formula & case & method & remark & C_Q (e²qQ/h) of ¹¹⁵In [MHz] \\
\hline
amorphous InGaZnO4 (cooled at 3 K/ps) & In atom (bonded to 4 O; 3.23 Å from the defect) at interstitial H (charge -1; as H on metal; nearest metals Zn at 1.8 Å, Zn at 2.0 Å, Ga at 2.0 Å, Ga at 2.8 Å and Zn at 3.1 Å) & HSE06 on r²SCAN geometries & such values missed their lab check, which had only other elements; a learned potential made the glass; usually not the lowest form at this charge & -436 \\